Simulation summary

## α-Cs<sub>2</sub>CdI<sub>4</sub>, neutral I vacancy (VI) (5-fold site), 28 atoms per supercell
DD-r2SCANH results
calculated largest spacing between adjacent energy levels near the Fermi level: 2.898 eV
maximum site-projected spin moment: 0.236 μ_B